Calculated properties

r2SCAN run on an extra Au atom in amorphous W36Si14N50, relaxed from the largest voids, mean over sites (remark: this method missed its lab check; a learned potential made the glass; other atoms move most in some hops; the glass settled further at some sites; single hops understate the barrier to diffusion) finished: barrier of the easiest single hop = 1.36 eV, solution energy at the easiest hop's saddle (against bulk Au) = 2.59 eV
HSE06-D3(BJ)//r²SCAN+rVV10 run on glassy HfF4, ligand transfer F* + B(CH3)3 → CH3* + BF(CH3)2, which hands CH3 to a top Hf atom (originally bonded to 6 F), 1.39 nm² cell (remark: not checked against measurements; one site of one small amorphous model) finished: adsorption energy before reaction (negative if bound) = -0.45 eV, reaction energy (from the separated reactants to the separated products) = 0.70 eV, reaction energy (from the separated reactants to the adsorbed products, before desorption) = 0.12 eV, desorption energy of the gaseous product = 0.58 eV
PBEsol on HSE06 geometries run on monoclinic hafnium oxide (space group No. 14), Mg-Cu pair (Mg_Hf–Cu_i), charge +2, spin 1/2, about C1 symmetry, nucleus: O with 1 Cu at 1.81 Å, 2 Hf at 2.17 to 2.27 Å and 1 Mg at 2.23 Å, 2.71 Å from the atom with the most spin finished: isotropic ¹⁷O hyperfine coupling a = -13.0 MHz, axial ¹⁷O hyperfine coupling b (A∥ = a + 2b) = -11.3 MHz, quadrupole coupling eQVzz/h of ¹⁷O = -6.84 MHz, net spin on the atom (in its Voronoi cell) = 0.071 electrons
r²SCAN+rVV10 run on clean α-Al2O3(0001), W atom (bonded to O and 4 Cl, and to O of the surface) of intact adsorbed WOCl4, coverage 0.73 per nm² (remark: partly dissociated, with a bond stretched by over 18%; at best metastable, as a reacted form is lower; a bond of the surface opens) finished: bond length W-O = 1.74 Å, shortest bond length W-Cl = 2.27 Å, longest bond length W-Cl = 2.77 Å, bond length W-O (to the surface) = 1.81 Å, height above the adsorbate-free surface's top heavy atom = 2.5 Å
r2SCAN run on polar orthorhombic (Pca21) HfO2 with Mg on 6.25% of the cation sites and compensating vacancies on 3.12% of the O sites, (001) film at -2% biaxial strain, one quasi-random Hf30Mg2O62 cell, uniform polarization reversal with oxygen crossing the cation planes, through Pbcm (remark: not checked against measurements) finished: switching barrier = 155.6 meV per formula unit, energy of the reversed state relative to the start, with the dopants left in place = 18.1 meV per formula unit, spontaneous polarization (half the charge switched along c) = 69.7 μC/cm²
optB88-vdW//rev-vdW-DF2 run on reaction Sc(acac)3* → Sc(acac)2* + acac* on Al/Sc-terminated Al3Sc(111) precovered with 4.9 CH3 per nm², 2.03 nm² cell, acac: acetylacetonate (remark: the same calculation in rev-vdW-DF2 missed its lab check on clean surfaces' barriers; DFT didn't follow the whole path) finished: activation barrier from the adsorbed reactant = 0.93 eV, energy of the transition state relative to the gas-phase reactant = -0.88 eV
r2SCAN run on diamond cubic silicon, Pt-F pair (Pt_Si–F_i), net spin 1 μB at charge 0 and 0 μB at charge -1, in a metastable form at charge -1 (remark: one charge would lose its carrier to a band) finished: mass-weighted displacement ΔQ between the charge states (0/-1) = 2.00 amu^½ Å, largest displacement of an atom between the charge states (0/-1) = 0.10 Å
G0W0@ωB97X-D3(BJ)//ωB97X-D3(BJ) run on gaseous SiF(OMe)3, name: fluorotrimethoxysilane (remark: not checked against measurements) finished: binding energy of occupied level 12 (counted from the highest, with levels of like energy grouped) = 22.7 eV, binding energy of occupied level 13 (counted from the highest, with levels of like energy grouped) = 23.2 eV, binding energy of occupied level 14 (counted from the highest, with levels of like energy grouped) = 31.4 eV, binding energy of occupied level 15 (counted from the highest, with levels of like energy grouped) = 32.1 eV, binding energy of occupied level 16 (counted from the highest, with levels of like energy grouped) = 37.0 eV
PBEsol run on Ruddlesden-Popper Sr5Ti4O13 supercell (2 f.u.) in which Pb replaces 1 of the Sr atoms, stress-free, space group P1, the ideal Ruddlesden-Popper cell's axes a ≤ b, single domain at 0 K and fixed strain (remark: the same calculation in r2SCAN+rVV10 missed its lab check; seems to include a switch that may be irreversible; the cell is polar, so this may be a frozen ferroelectric's response) finished: permittivity between fields of ±1 MV/cm (along a) = 198, polarization induced by 1 MV/cm (along a, in the stiffer sense) = 14.44 μC/cm², energy density stored at 1 MV/cm (along a, in the stiffer sense) = 5.08 J/cm³, polarization induced by 1 MV/cm (along a, in the softer sense) = 20.39 μC/cm², energy density stored at 1 MV/cm (along a, in the softer sense) = 5.37 J/cm³
HSE06 run on rutile GeO2 (space group P42/mnm), As on Ge's site next to As on Ge's site, charge +1, spin 1/2, about C2v symmetry, nucleus: O with 2 Ge at 1.87 to 1.88 Å and 1 As at 1.94 Å, 1.94 Å from the atom with the most spin, mean of 2 alike (remark: this charge is never the stable one) finished: principal ¹⁷O hyperfine value (smallest in size) = -104 MHz, principal ¹⁷O hyperfine value (middle in size) = -105 MHz, principal ¹⁷O hyperfine value (largest in size) = -139 MHz, core-polarization part of the isotropic ¹⁷O hyperfine coupling = 7.51 MHz
r2SCAN run on tetragonal strontium titanate (space group No. 140), Au incorporated on the Ti sublattice, net spin 0 μB at charge -1 and 1 μB at charge -2 (remark: one charge is never the lowest (negative U); depends on the cell's size; may include a distortion of the host itself) finished: mass-weighted displacement ΔQ between the charge states (-1/-2) = 3.14 amu^½ Å, largest displacement of an atom between the charge states (-1/-2) = 0.38 Å
LDA run on ZrO2:Zn (Pca2₁, 3.12% cation-site substitution, 1.56% of O sites vacant for charge balance), (001) film at 0% biaxial strain, one quasi-random Zr31ZnO63 cell, uniform polarization reversal with the polar and spacer layers swapping roles (remark: the same calculation in r2SCAN+rVV10 missed its lab check; real films switch at far lower fields) finished: intrinsic coercive field from the path's steepest slope (forward) = 8.2 MV/cm, intrinsic coercive field from the path's steepest slope (backward) = 6.0 MV/cm
PBEsol on r²SCAN+rVV10 geometries run on a shorted capacitor of wurtzite Al0.86B0.14N (0001) between Si-ended CoSi2(111) electrodes, 8 cation planes thick, ordered alloy with zigzag chains of the rarer cation, fluorite-type CoSi2 strained to fit the film, abrupt single-domain model (remark: the same calculation in r2SCAN+rVV10 missed its lab check; the electrode is strained by up to 7.1%; an electrode reconstructed; includes any change in the interface's bonding) finished: change in the electron barrier on polarization switching (pointing away from the electrode minus toward it) = -0.24 eV
r2SCAN run on an extra Mn atom in amorphous Al2O3, charge 0, mean over cells' lowest sites (remark: this method missed its lab check; a learned potential made the glass; an electronic state is unsure) finished: distance from Mn to its nearest atom = 2.01 Å
r2SCAN run on a-InGaZnO (In:Ga:Zn = 1:3:6), O atom (bonded to 1 Ga and 2 Zn; 1.96 Å from the defect) at interstitial H (charge -1; as a hydroxyl; nearest metals Zn at 2.2 Å, Zn at 2.4 Å, Ga at 2.4 Å, Zn at 2.7 Å and Zn at 2.8 Å) (remark: such values missed their lab check; a learned potential made the glass; metals trap two of the electrons, and in HSE06 such forms are almost never as stable as charge +1; includes a lasting rearrangement of the glass) finished: quadrupole coupling C_Q of ¹⁷O = -3.60 MHz, field-gradient asymmetry η = 0.69
HSE06 on r²SCAN geometries run on amorphous In-Zn mixed oxide with a molar In-to-Zn ratio of 2:1, O atom (bonded to 3 In and 1 Zn at 1.99 to 2.23 Å), defect-free, quenched sample 8 (remark: such values missed their lab check; a learned potential made the glass; the sign means little, as η is near 1) finished: quadrupole coupling C_Q of ¹⁷O = -2.71 MHz
harmonic transition-state theory on optB88-vdW//rev-vdW-DF2 run on decomposition of C2H2* to CHC* + H* on Ru/Si-terminated RuSi(110) in the CsCl structure type, preloaded with 14.4 Si/nm², 0.97 nm² cell (remark: the same calculation in rev-vdW-DF2 missed its lab check on clean surfaces' barriers; the surface itself rearranges; an adsorbed state may be short-lived; the barrier may be too high, as the path starts above the reactants' lowest state; the barrier may be too low, as DFT didn't follow the whole path) finished: log10 of the forward rate constant in s⁻¹ (200 °C) = -6.7, log10 of the forward rate constant in s⁻¹ (300 °C) = -3.2, log10 of the forward rate constant in s⁻¹ (400 °C) = -0.7
r2SCAN run on a-InGaZnO (In:Ga:Zn = 1:1:2), O atom (bonded to 1 In and 2 Zn; 3.26 Å from the defect) at interstitial H (charge -1; as a hydroxyl; nearest metals Zn at 2.2 Å, In at 2.4 Å, Zn at 2.4 Å, Zn at 2.7 Å and Zn at 3.0 Å) (remark: not checked against measurements; a learned potential made the glass; it may ionize in a larger cell; metals trap two of the electrons, and in HSE06 such forms are almost never as stable as charge +1; without the cell's charged background, about 0.2 eV higher per unit of positive charge; with the core hole its sign may differ) finished: initial-state O 1s binding-energy shift (relative to its element's mean in the defect-free film) = -0.48 eV, initial-state O 1s binding-energy shift (relative to the same atom without the defect) = 0.01 eV
rev-vdW-DF2 run on atomic Al adsorbed on Al-terminated Al3Ti(110) precovered with 10.7 C per nm², 1.4 nm² cell (remark: the surface itself rearranges; the layer rearranges into a lower form than its reference; the layer has a lower arrangement that the search missed; may include a further rebuilding of the surface) finished: work function change on adsorption = 0.07 eV, highest harmonic wavenumber of the adsorbate = 292 cm-1
r²SCAN+rVV10 run on amorphous SiO2 with 4.1 OH per nm², band of the bend of OH bonded to Si (mixed with the Si-O stretch of OH bonded to Si; the higher in wavenumber of 2 such; one mode per cell) at the reacting site before the step O-H* + O-HfCl3* → (O)2HfCl2* + HCl (earlier: HfCl4 binds at O-H and loses Cl as HCl), 1.5 nm² cell (remark: one small patch, and a learned potential made the glass) finished: share of the named motion in the band = 63 %
r2SCAN run on amorphous In-Ga oxide (In:Ga = 3:1), In atom (bonded to 5 O at 2.02 to 2.27 Å), defect-free, quenched sample 6 (remark: such values missed their lab check, which had only other elements; a learned potential made the glass) finished: quadrupole coupling C_Q of ¹¹⁵In = -287 MHz, field-gradient asymmetry η = 0.41
DD-PBE0 on r²SCAN geometries run on interstitial Cs atom in porous organosilicate glass (SiCOH) with two methyls per three Si atoms, charge +1, Fermi level at mid-gap, mean over cells' lowest sites (remark: not checked against measurements; the glass is a bond-switching model) finished: solution energy (against a free Cs atom) = -3.44 eV
harmonic transition-state theory on r²SCAN+rVV10//rev-vdW-DF2 run on reaction W(C6H6)2* + O* → W(cyclo[CCHCHCHCHCH])(C6H6)* + OH* on W(110) (remark: the same calculation in rev-vdW-DF2 missed its lab check on barriers; an adsorbate's ring lies on the surface, and has nearly left its metal) finished: log10 of the backward rate constant in s⁻¹ (300 °C, per site at unit coverages) = -30.8
r2SCAN run on In2O3 in the amorphous phase, O atom (neighbours In at 2.06 Å (which has 4 O), In at 2.09 Å (5 O), In at 2.10 Å (6 O); 2.94 Å from the defect) at an O vacancy with one H 2.6 Å away (charge -1; as H on metal; the missing O was bonded to 4 In; the metals nearest to the vacant site are In at 1.8 Å, In at 2.1 Å, In at 2.3 Å, In at 3.0 Å and In at 3.9 Å) (remark: such values missed their lab check; a learned potential made the glass; it may ionize in a larger cell; metals trap two of the electrons, and in HSE06 such forms are almost never as stable as charge +1; the sign means little, as η is near 1) finished: quadrupole coupling C_Q of ¹⁷O = 4.48 MHz, field-gradient asymmetry η = 0.98